Simulation summary

Q: What does rVV10 give for CaO4Br2 [Ccce] (remark: without LO-TO splitting)?
A: The maximum zone-center phonon frequency (no LO-TO splitting) is 681 cm^-1.

Q: What does LDA give for orthorhombic Ga2TaAsO8 [Cmmm] (-3.6% equibiaxial strain in (010))?
A: The E_strain is 58.21 meV per atom and the avg. in-plane stress (+ = tension) is -27.12 GPa.

Q: What does RPA@r2SCAN give for monoclinic HfZr2N4 [Cm]?
A: The mixing energy relative to Hf3N4 and Zr3N4 in the C2/m structure is 2.537 meV per atom.

Q: What does r²SCAN give for orthorhombic SrIn2O4 [Pnma] (-1% equibiaxial strain in (010))?
A: The E_strain is 2.139 meV per atom and the avg. in-plane stress (+ = tension) is -2.672 GPa.

Task: estimate the r²SCAN result for monoclinic ordered Ga0.25Al0.75P0.25As0.75 [Cm] (-1.5% equibiaxial strain in (010)).
Answer: V/N 21.8 Å³/atom

Q: What does PBEsol give for tetragonal WRuPtNi [I-4m2]?
A: The elastic Debye temperature θD is 407.0 K.

Q: What does PBEsol give for rhombohedral Hf2Cr3Mn [R-3m]?
A: The formation energy is -0.16 eV atom⁻¹.

Task: estimate the r2SCAN+D4 result for Ca2AsN3 [Cmc21].
Answer: mh* (harmonic average over directions) 2.648 m_e